Q: What does HSE06 + spin-orbit coupling give for an AlAs/ZnSe heterostructure, strained to Ge (110) (remark: this method failed a lab check: barrier for electrons)?
A: The conduction band discontinuity ΔEc (positive if higher in ZnSe) is -0.171 eV.

Q: What does a dielectric-dependent hybrid + spin-orbit coupling give for a LaAlxY1−xO3 (x = 0.75)/Sr0.5Pb0.5Sn0.75Ge0.25O3 heterostructure, strained to SrTiO3 (001) (remark: this method failed a lab check: barrier for electrons)?
A: The conduction band discontinuity ΔEc (positive if higher in Sr0.5Pb0.5Sn0.75Ge0.25O3) is -2.92 eV.

Q: What does HSE06 + spin-orbit coupling give for an In0.0625Al0.6875Ga0.25Sb/InAs1−xPx (x = 0.3125) heterostructure, strained to GaSb (110)?
A: The conduction band discontinuity ΔEc (positive if higher in InAs0.6875P0.3125) is -1.31 eV, the valence band discontinuity ΔEv (positive if higher in In0.0625Al0.6875Ga0.25Sb) is 0.467 eV, the calculated Eg(In0.0625Al0.6875Ga0.25Sb) is 1.26 eV and the calculated Eg(InAs0.6875P0.3125) is 0.421 eV.

Task: estimate the HSE06 + spin-orbit coupling result for a MgS1−xSex (x = 0.9375)/Zn0.125Cd0.875S0.875Te0.125 heterostructure, strained to InP (001).
Answer: conduction band discontinuity ΔEc (positive if higher in Zn0.125Cd0.875S0.875Te0.125) -1.13 eV, valence band discontinuity ΔEv (positive if higher in MgS0.0625Se0.9375) -0.714 eV, calculated Eg(MgS0.0625Se0.9375) 3.54 eV and calculated Eg(Zn0.125Cd0.875S0.875Te0.125) 1.70 eV

Q: What does HSE06 + spin-orbit coupling give for a Ge/Si0.6875Ge0.1875Sn0.125 heterostructure, strained to Ge (001)?
A: The conduction band discontinuity ΔEc (positive if higher in Si0.6875Ge0.1875Sn0.125) is -0.327 eV, the valence band discontinuity ΔEv (positive if higher in Ge) is 0.326 eV and the calculated Eg(Ge) is 0.716 eV.

Task: estimate the HSE06 + spin-orbit coupling result for an In0.5625Ga0.4375As0.125P0.875/InxGa1−xAs (x = 0.125) heterostructure, strained to GaAs (001).
Answer: conduction band discontinuity ΔEc (positive if higher in In0.125Ga0.875As) -0.200 eV, valence band discontinuity ΔEv (positive if higher in In0.5625Ga0.4375As0.125P0.875) -0.385 eV, calculated Eg(In0.5625Ga0.4375As0.125P0.875) 1.67 eV and calculated Eg(In0.125Ga0.875As) 1.09 eV

Q: What does a dielectric-dependent hybrid + spin-orbit coupling give for a KxNa1−xSbO3 (x = 0.5)/PbHfO3 heterostructure, strained to KNbO3 (001) (remark: this method failed a lab check: barrier for electrons)?
A: The conduction band discontinuity ΔEc (positive if higher in PbHfO3) is 2.38 eV.

Task: estimate the HSE06 + spin-orbit coupling result for a CdSe/Zn0.5625Cd0.4375Se0.9375Te0.0625 heterostructure, strained to Zn0.125Cd0.875Se (001).
Answer: conduction band discontinuity ΔEc (positive if higher in Zn0.5625Cd0.4375Se0.9375Te0.0625) 0.321 eV, valence band discontinuity ΔEv (positive if higher in CdSe) -0.169 eV, calculated Eg(CdSe) 1.37 eV and calculated Eg(Zn0.5625Cd0.4375Se0.9375Te0.0625) 1.53 eV

Task: estimate the HSE06 + spin-orbit coupling result for an AlxGa1−xSb (x = 0.125)/In0.125Al0.875As0.125Sb0.875 heterostructure, strained to InAs0.9375Sb0.0625 (110).
Answer: conduction band discontinuity ΔEc (positive if higher in In0.125Al0.875As0.125Sb0.875) 0.343 eV, valence band discontinuity ΔEv (positive if higher in Al0.125Ga0.875Sb) 0.355 eV, calculated Eg(Al0.125Ga0.875Sb) 0.714 eV and calculated Eg(In0.125Al0.875As0.125Sb0.875) 1.41 eV

Q: What does HSE06 + spin-orbit coupling give for a Si/Si0.6875Ge0.1875Sn0.125 heterostructure, strained to Si0.6875Ge0.3125 (001)?
A: The conduction band discontinuity ΔEc (positive if higher in Si0.6875Ge0.1875Sn0.125) is 0.224 eV, the valence band discontinuity ΔEv (positive if higher in Si) is -0.482 eV, the calculated Eg(Si) is 0.918 eV and the calculated Eg(Si0.6875Ge0.1875Sn0.125) is 0.660 eV.

Task: estimate the HSE06 + spin-orbit coupling result for In0.5Ga0.5P/In0.125Ga0.875P on GaAs(001).
Answer: conduction band discontinuity ΔEc (positive if higher in In0.125Ga0.875P) -0.0452 eV, valence band discontinuity ΔEv (positive if higher in In0.5Ga0.5P) -0.148 eV, calculated Eg(In0.5Ga0.5P) 1.94 eV and calculated Eg(In0.125Ga0.875P) 1.75 eV

Task: estimate the HSE06 + spin-orbit coupling result for an AlxGa1−xAs (x = 0.125)/In0.125Al0.0625Ga0.8125As0.1875P0.8125 heterostructure, strained to GaAs (001).
Answer: conduction band discontinuity ΔEc (positive if higher in In0.125Al0.0625Ga0.8125As0.1875P0.8125) 0.144 eV, valence band discontinuity ΔEv (positive if higher in Al0.125Ga0.875As) 0.229 eV, calculated Eg(Al0.125Ga0.875As) 1.44 eV and calculated Eg(In0.125Al0.0625Ga0.8125As0.1875P0.8125) 1.81 eV

Task: estimate the HSE06 + spin-orbit coupling result for an Al0.6875Ga0.3125As0.5625P0.4375/Al0.1875Ga0.8125As0.125P0.875 heterostructure, strained to GaAs (001).
Answer: conduction band discontinuity ΔEc (positive if higher in Al0.1875Ga0.8125As0.125P0.875) -0.0161 eV, valence band discontinuity ΔEv (positive if higher in Al0.6875Ga0.3125As0.5625P0.4375) -0.179 eV, calculated Eg(Al0.6875Ga0.3125As0.5625P0.4375) 1.89 eV and calculated Eg(Al0.1875Ga0.8125As0.125P0.875) 1.69 eV

Q: What does HSE06 + spin-orbit coupling give for a Si1−xGex (x = 0.46875)/Si heterostructure, strained to Si0.5Ge0.5 (001)?
A: The conduction band discontinuity ΔEc (positive if higher in Si) is -0.407 eV, the valence band discontinuity ΔEv (positive if higher in Si0.53125Ge0.46875) is 0.244 eV, the calculated Eg(Si0.53125Ge0.46875) is 0.955 eV and the calculated Eg(Si) is 0.793 eV.

Task: estimate the HSE06 + spin-orbit coupling result for AlP0.375Sb0.625/GaP0.25Sb0.75 on GaSb(001).
Answer: conduction band discontinuity ΔEc (positive if higher in GaP0.25Sb0.75) -0.223 eV, valence band discontinuity ΔEv (positive if higher in AlP0.375Sb0.625) -0.499 eV, calculated Eg(AlP0.375Sb0.625) 1.12 eV and calculated Eg(GaP0.25Sb0.75) 0.399 eV

Task: estimate the HSE06 + spin-orbit coupling result for a Ge1−xSnx (x = 0.125)/Si1−xGex (x = 0.375) heterostructure, strained to Si0.5Ge0.5 (001).
Answer: conduction band discontinuity ΔEc (positive if higher in Si0.625Ge0.375) -0.231 eV, valence band discontinuity ΔEv (positive if higher in Ge0.875Sn0.125) 0.857 eV and calculated Eg(Si0.625Ge0.375) 0.920 eV

Q: What does HSE06 + spin-orbit coupling give for an AlAs/GaAs heterostructure, strained to AlAs (001)?
A: The conduction band discontinuity ΔEc (positive if higher in GaAs) is -0.118 eV, the valence band discontinuity ΔEv (positive if higher in AlAs) is -0.603 eV, the calculated Eg(AlAs) is 1.99 eV and the calculated Eg(GaAs) is 1.27 eV.
Measurements on the interface of AlAs with GaAs (zincblende) find a valence band offset of 0.55 eV (GaAs's edge is the higher). Measurements on the interface of GaAs with AlAs find a conduction band offset of 0.29 eV (AlAs's edge is the higher, 300 K).

Q: What does a dielectric-dependent hybrid + spin-orbit coupling give for a LaGaO3/La0.5Y0.5Al0.75Lu0.25O3 heterostructure, strained to La0.5Y0.5Al0.75Lu0.25O3 (001) (remark: this method failed a lab check: barrier for electrons)?
A: The conduction band discontinuity ΔEc (positive if higher in La0.5Y0.5Al0.75Lu0.25O3) is 1.09 eV.

Task: estimate the HSE06 + spin-orbit coupling result for an InAs1−xPx (x = 0.5)/InP heterostructure, strained to InP (001).
Answer: conduction band discontinuity ΔEc (positive if higher in InP) 0.232 eV, valence band discontinuity ΔEv (positive if higher in InAs0.5P0.5) 0.318 eV, calculated Eg(InAs0.5P0.5) 0.834 eV and calculated Eg(InP) 1.38 eV

Q: What does a dielectric-dependent hybrid + spin-orbit coupling give for a KxNa1−xTaO3 (x = 0.5)/BaxSr1−xTiO3 (x = 0.5) heterostructure, strained to K0.5Na0.5TaO3 (001) (remark: this method failed a lab check: barrier for electrons)?
A: The conduction band discontinuity ΔEc (positive if higher in Ba0.5Sr0.5TiO3) is -0.193 eV.

Q: What does a dielectric-dependent hybrid + spin-orbit coupling give for a SrSnO3/Ba0.5Sr0.5Zr0.75Sn0.25O3 heterostructure, strained to SrHf0.75Ti0.25O3 (001) (remark: this method failed a lab check: barrier for electrons)?
A: The conduction band discontinuity ΔEc (positive if higher in Ba0.5Sr0.5Zr0.75Sn0.25O3) is 1.95 eV.

Q: What does a dielectric-dependent hybrid + spin-orbit coupling give for Sr0.5Pb0.5HfO3/BaZrO3 on BaZrO3(001) (remark: this method failed a lab check: barrier for electrons)?
A: The conduction band discontinuity ΔEc (positive if higher in BaZrO3) is -0.131 eV.

Task: estimate the HSE06 + spin-orbit coupling result for an AlP1−xSbx (x = 0.1875)/AlP heterostructure, strained to GaP (001).
Answer: conduction band discontinuity ΔEc (positive if higher in AlP) 0.0140 eV, valence band discontinuity ΔEv (positive if higher in AlP0.8125Sb0.1875) 0.946 eV, calculated Eg(AlP0.8125Sb0.1875) 1.24 eV and calculated Eg(AlP) 2.20 eV

Q: What does a dielectric-dependent hybrid + spin-orbit coupling give for a LaxBi1−xScO3 (x = 0.5)/SrHfO3 heterostructure, strained to NdScO3 (001) (remark: this method failed a lab check: barrier for electrons)?
A: The conduction band discontinuity ΔEc (positive if higher in SrHfO3) is 1.33 eV.

Q: What does a dielectric-dependent hybrid + spin-orbit coupling give for BaTiO3/Ba0.5Sr0.5Hf0.25Ti0.75O3 on SrTiO3(001) (remark: this method failed a lab check: barrier for electrons)?
A: The conduction band discontinuity ΔEc (positive if higher in Ba0.5Sr0.5Hf0.25Ti0.75O3) is -0.0917 eV.

Task: estimate the HSE06 + spin-orbit coupling result for In0.75Ga0.25As/In0.5Al0.5As on In0.5Al0.5As(001).
Answer: conduction band discontinuity ΔEc (positive if higher in In0.5Al0.5As) 0.645 eV, valence band discontinuity ΔEv (positive if higher in In0.75Ga0.25As) 0.349 eV, calculated Eg(In0.75Ga0.25As) 0.450 eV and calculated Eg(In0.5Al0.5As) 1.44 eV

Q: What does HSE06 + spin-orbit coupling give for InP0.6875Sb0.3125/GaAs0.6875Sb0.3125 on InP(001)?
A: The conduction band discontinuity ΔEc (positive if higher in GaAs0.6875Sb0.3125) is 0.0391 eV and the calculated Eg(GaAs0.6875Sb0.3125) is 0.628 eV.

Task: estimate the a dielectric-dependent hybrid + spin-orbit coupling result for a CaZrO3/Sr0.5Ca0.5Hf0.25Ti0.75O3 heterostructure, strained to CaZrO3 (001) (remark: this method failed a lab check: barrier for electrons).
Answer: conduction band discontinuity ΔEc (positive if higher in Sr0.5Ca0.5Hf0.25Ti0.75O3) -1.89 eV

Q: What does HSE06 + spin-orbit coupling give for a GaAs0.125P0.5625Sb0.3125/Ge heterostructure, strained to Ge (110) (remark: this method failed a lab check: barrier for electrons)?
A: The conduction band discontinuity ΔEc (positive if higher in Ge) is -0.326 eV.

Q: What does a dielectric-dependent hybrid + spin-orbit coupling give for β-Al0.25In0.25Ga1.5O3/β-Al0.5In0.25Ga1.25O3 on β-Al0.25In0.25Ga1.5O3(001)?
A: The conduction band discontinuity ΔEc (positive if higher in β-Al0.5In0.25Ga1.25O3) is 0.174 eV, the calculated Eg(β-Al0.25In0.25Ga1.5O3) is 4.93 eV and the calculated Eg(β-Al0.5In0.25Ga1.25O3) is 5.04 eV.

Q: What does HSE06 + spin-orbit coupling give for an InxGa1−xAs (x = 0.5625)/In0.375Al0.4375Ga0.1875As0.0625P0.9375 heterostructure, strained to In0.25Al0.75As (001)?
A: The conduction band discontinuity ΔEc (positive if higher in In0.375Al0.4375Ga0.1875As0.0625P0.9375) is 0.581 eV, the valence band discontinuity ΔEv (positive if higher in In0.5625Ga0.4375As) is 0.651 eV, the calculated Eg(In0.5625Ga0.4375As) is 0.644 eV and the calculated Eg(In0.375Al0.4375Ga0.1875As0.0625P0.9375) is 1.88 eV.

Q: What does HSE06 + spin-orbit coupling give for a Si/Si1−xGex (x = 0.5625) heterostructure, strained to Si (001)?
A: The conduction band discontinuity ΔEc (positive if higher in Si0.4375Ge0.5625) is 0.196 eV, the valence band discontinuity ΔEv (positive if higher in Si) is -0.586 eV, the calculated Eg(Si) is 1.12 eV and the calculated Eg(Si0.4375Ge0.5625) is 0.733 eV.